Calculated properties

crystal  case  functional  remark  E_ads of the molecule (negative = bound) [eV]
amorphous WO3 with 4.1 OH per nm² (a model of tungsten's native oxide)  bis(ethylcyclopentadienyl)ruthenium adsorbed on a full inhibitor layer of bis(dimethylamino)dimethylsilane (bound by SiMe2(NMe2)2 + 2 H* → SiC4H13N* + C2H7N; 2.0 per nm²), 1.46 nm² cell  optB88-vdW//r2SCAN+rVV10  not checked against measurements; one patch of a glass that a learned potential made  -1.04